When an In atom (bonded to 5 O at 2.06 to 2.31 Å) in a-InGaZnO4 model prepared by cooling at 270 K/ps (melt-quench model no. 7, without defects) is calculated with r²SCAN with semicore states (remark: such values missed their lab check, which had only other elements; a learned potential made the glass), the ¹¹⁵In C_Q is -229 MHz.